Computed values

aluminum nitride AlN, C-on-N substitution (C_N), under the most favorable growth conditions for the defect
functional: r²SCAN with HSE06 band edges
formation energy for EF in the middle of the band gap: 1.30 eV

bismuth indium telluride BiInTe₂ in R3m, Pb-on-Bi substitution (Pb_Bi)
functional: HSE
remark: The perfect crystal gains by a distortion that a defect or a carrier set off in another calculation, so it is probably unstable at 0 K, and these numbers are for the undistorted form
(0/−1) level relative to the valence band maximum: 0.00 eV
(0/−1) level's depth below the conduction band minimum: 0.15 eV

Sr6GaN5 in P63/mcm, Ga and Sr on each other's sites, charge: 0
functional: r²SCAN
remark: ends as another defect, in which an exchanged atom lies far from the site that it was given
formation energy of a close antisite pair: 3.05 eV

Cd₂OSe in I-42d, H interstitial (Hᵢ)
functional: DD-RSH-CAM
(+1/0) level relative to the valence band maximum: 1.14 eV
(+1/0) level's depth below the conduction band minimum: 0.00 eV